With HSE06-D3(BJ)//r2SCAN+rVV10, we obtain for the reaction O-[C4H12NSi]* + WCl5 → O-WCl4* + [C4H12NSi]Cl at a full inhibitor layer of bis(dimethylamino)dimethylsilane (bound by SiMe2(NMe2)2 + H* → SiC4H12N* + C2H7N; 2.1 per nm²) on amorphous SiO₂ with 4.1 OH/nm² (A = 1.45 nm² per cell) (remark: not checked against measurements; one patch of a glass that a learned potential made; the slab has a lower form) an ETS relative to the separated reactants of 1.91 eV, an activation energy from the adsorbed state of 3.01 eV, an adsorbed-product state energy with respect to the isolated reactants of 0.14 eV and a ΔEr for non-interacting reactants going to non-interacting products of 0.08 eV.